Simulation summary

crystal  symmetry  method  max. polar LO freq. [1/cm]
Pr2Fe2O3S2  I4/mmm  r2SCAN and HSE06  567
CsCuCl<sub>3</sub> (caesium copper trichloride)  P6<sub>1</sub>22  r2SCAN+rVV10 and HSE06  294